Simulation summary

At the DFT (r2SCAN) level, the recoil ejection of AlF2 from the surface of fluorinated α-Al2O3(0001), with 5.1 terminal F and 5.1 bridging F per nm² (kick along the outward normal to the group AlF2 as a whole with ligands that it shared with its neighbours, which has 2 Al-O and 2 F-Al bonds to the surface and whose Al lies 1.61 Å below the highest atom, 1.37 nm² cell at 0 K) shows a mean length of its Al–O bonds with the surface prior to the kick of 1.75 Å, a mean length of its F–Al bonds with the surface prior to the kick of 1.99 Å, a ⟨d(Al-F)⟩ within the group before the kick of 1.75 Å, a pre-recoil total Bader charge of the fragment of 0.75 e, a QTAIM charge of the kicked Al atom prior to the kick of 2.50 e and a mean Bader charge on the bonded Al neighbors before the kick of 2.51 e.